Simulation summary

formula	space group	theory	result
VMnB₄	P6/mmm, No. 191	r2SCAN	ρ_calc 5.24 g cm⁻³; energy of cohesion 5.96 eV atom⁻¹; Fermi-level density of states 0.226 per eV per atom
NbTe2I2	C2/m	r2SCAN+rVV10	ρ_calc 6.04 g cm⁻³; signed distance to the hull of all other phases (positive above) 22 meV atom⁻¹; energy of cohesion 3.41 eV atom⁻¹
Li₄CoO₄	P1̄, No. 2	r2SCAN	ρ_calc 2.86 g cm⁻³; signed distance to the hull of all other phases (positive above) 56 meV atom⁻¹; energy of cohesion 4.26 eV atom⁻¹
NiPt₆Be	Fm3̄m, No. 225	r2SCAN	ρ_calc 18.26 g cm⁻³; signed distance to the hull of all other phases (positive above) 89 meV atom⁻¹; energy of cohesion 5.50 eV atom⁻¹; Fermi-level density of states 0.97 per eV per atom